Calculated properties

[r2SCAN+U] rhombohedral Rb₆PuO₆ [R-3]: sizes of spin moments (with spin-orbit coupling, Pu) = 0.00 μB, net spin moment (with spin-orbit coupling) = 0.00 μB per formula unit
[r2SCAN] LaScIrO6 [P-31c]: sizes of spin moments (with spin-orbit coupling, Ir) = 1.09 μB, sizes of spin moments (with spin-orbit coupling, O) = 0.16 μB
[r2SCAN+rVV10] monoclinic NaIrCl₆ [C2/c]: sizes of spin moments (with spin-orbit coupling, Ir) = 0.64 μB
[r2SCAN] monoclinic TlAgIrF₆ [C2]: sizes of spin moments (with spin-orbit coupling, Ir) = 0.05 μB, net spin moment (with spin-orbit coupling) = 0.08 μB per formula unit
[r2SCAN+rVV10] monoclinic IrBr₂Cl₆ [C2/c]: sizes of spin moments (with spin-orbit coupling, Ir) = 0.33 μB
[r2SCAN] monoclinic K₂IrBr₂F₄ [C2/m]: sizes of spin moments (with spin-orbit coupling, Ir) = 0.27 μB, net spin moment (with spin-orbit coupling) = 0.50 μB per formula unit
[r2SCAN+rVV10] Rb2PaSnSe4 [P2/m]: sizes of spin moments (with spin-orbit coupling, Pa) = 0.90 μB
[r2SCAN] trigonal CsLiIrF₆ [P312]: sizes of spin moments (with spin-orbit coupling, Ir) = 0.03 μB, net spin moment (with spin-orbit coupling) = 0.06 μB per formula unit
[r2SCAN+rVV10] trigonal KLiIrBr₆ [P-31c]: sizes of spin moments (with spin-orbit coupling, Ir) = 0.16 μB, net spin moment (with spin-orbit coupling) = 0.31 μB per formula unit
[r2SCAN] trigonal InGaIrO₆ [P-31c]: sizes of spin moments (with spin-orbit coupling, Ir) = 0.95 μB, sizes of spin moments (with spin-orbit coupling, O) = 0.14 μB
[r2SCAN] triclinic KIr(HF₂)F₄ [P1]: sizes of spin moments (with spin-orbit coupling, Ir) = 0.37 μB, net spin moment (with spin-orbit coupling) = 0.76 μB per formula unit
[r2SCAN+rVV10] tetragonal LaScSb [I4/mmm]: sizes of spin moments (with spin-orbit coupling, La) = 0.33 μB, sizes of spin moments (with spin-orbit coupling, Sc) = 0.66 μB, net spin moment (with spin-orbit coupling) = 1.79 μB per formula unit